DFT results

GGA-PBEsol gives CsHgFCl2 [P21/m] a Debye temperature derived from elastic moduli of 117.9 K.
r2SCAN+D3(BJ) gives WMoS3Se [P2/m] a hole eff. mass (directional harmonic avg.) of 0.771 m_0.
PET-OMat-S+D3(BJ) (machine-learned potential) predicts that As substituting for Sb (3-fold site) in InSb2Se3 [P-3m1] (1 in 12) has an energy of substitution of -0.11 eV.
TM predicts that a neutral interstitial Ar atom (Ar_i) in tetragonal HfScSb [P4/nmm] (24-atom simulation cell, with respect to the elemental phases) (remark: doubtful: it includes the strain energy of another functional's geometry) has an E_form of 4.75 eV.